Simulation summary

Crystal & Symmetry & Functional & Remark & Electron effective mass [electron masses] \\
\hline
FrNa$_{2}$TaO$_{4}$ & I$\bar{4}$2m, #121 & mBJ & - & 0.57 \\
LaAlS$_{2}$ & P2$_{1}$/m, #11 & vdW-DF-C09 & - & 0.39 \\
ordered Sn$_{0.5}$Si$_{0.5}$O$_{2}$ & P222$_{1}$, #17 & DFT (PBEsol) & - & 0.66 \\
Y$_{2}$VAsO$_{8}$ & I$\bar{4}$m2, #119 & HLE16 & - & 3.00 \\
Ge$_{3}$Si$_{11}$ & R3m, #160 & HSE06 hybrid DFT & - & 0.25 \\
Cs$_{2}$AsF$_{5}$ & I4mm, #107 & r2SCAN meta-GGA & - & 1.53 \\
Bi$_{4}$S$_{3}$SeTe$_{2}$ & R3m, #160 & r2SCAN+rVV10 & - & 0.38 \\
Au$_{3}$AlGa$_{2}$Se$_{6}$ & C2/m, #12 & rMS-RPBEl & - & 0.12 \\
LuScTa$_{2}$O$_{8}$ & C2, #5 & DFT (PBEsol) & doubtful & 1.43 \\
Zn$_{3}$SeTe$_{2}$ & Cc, #9 & r2SCAN meta-GGA & - & 0.11 \\
Y$_{2}$O$_{2}$Te & P$\bar{3}$m1, #164 & r2SCAN-L & - & 0.65 \\
Li$_{4}$GaBr$_{5}$ & I4/m, #87 & rev-vdW-DF2 & - & 0.40 \\
Ba$_{2}$SrB$_{2}$O$_{6}$ & R$\bar{3}$m, #166 & DFT (PBEsol) & - & 0.52 \\
AgCuAl2O4 & P-6m2 & r2SCAN meta-GGA & - & 0.79 \\
Cd5SSeTe3 & R3m & r2SCAN+D3(BJ)-ATM & - & 0.10 \\
K2ZnCdSTe2 & Cm & TASK & - & 0.41 \\
ScInAl$_{2}$N$_{4}$ & P2/m, #10 & AK13 & doubtful & 0.71 \\
SrCa2PbTeSe3 & Pm & r2SCAN-L & doubtful & 0.34 \\
ordered Rb$_{0.5}$K$_{0.5}$Cl & Fm$\bar{3}$m, #225 & TPSS & - & 0.40 \\
Pb$_{2}$SnI$_{6}$ & C2/m, #12 & r2SCAN+rVV10 & - & 0.36 \\
CoC$_{2}$N$_{2}$S$_{2}$ & P$\bar{1}$, #2 & r2SCAN+rVV10 & doubtful & 2.66 \\
Cs$_{3}$RbCu$_{2}$P$_{2}$ & Pm, #6 & rev-vdW-DF2 & - & 0.38 \\
SrCaSnO4 & Pmc21 & HSE06 hybrid DFT & - & 0.37 \\
Mg6NPSb2 & Fm-3m & WC & - & 0.18 \\
ordered CaSe$_{0.8}$Te$_{0.2}$ & I4/m, #87 & r2SCAN meta-GGA & doubtful & 0.39 \\
LiYPtSi & F$\bar{4}$3m, #216 & WC & - & 0.47 \\
YBi$_{3}$O$_{2}$S$_{4}$ & Cm, #8 & DFT-LDA & - & 0.19 \\
SrBi$_{2}$ZrO$_{6}$ & R$\bar{3}$, #148 & SCAN+rVV10 & - & 0.68 \\
BePb$_{4}$SSe$_{4}$ & R3m, #160 & r2SCAN meta-GGA & - & 0.72 \\
PbB$_{2}$ZrS$_{5}$O & P1, #1 & r2SCAN meta-GGA & - & 0.56 \\
Sr$_{2}$CdI$_{6}$ & P$\bar{3}$1m, #162 & r2SCAN+D4 & doubtful & 0.49 \\
Ba$_{6}$Bi$_{3}$IBr$_{2}$ & C2/m, #12 & DFT (PBEsol) & doubtful & 0.36 \\